{"formula": "TaTe2", "case": "sheet", "xc": "DFT (PBE)", "mean distance to the nearest neighbour [Å]": 2.805, "height between the outermost atoms [Å]": 3.657, "lattice constant a [Å]": 3.685, "mean distance from the Te site to its 3 nearest neighbours [Å]": 2.805}
{"formula": "Zn3Na2Te4", "sg": "P-43m, cubic", "case": "biaxial ε∥ = -0.5%, (111) plane", "xc": "HSE06@PBE", "calculated band gap [eV]": 1.9}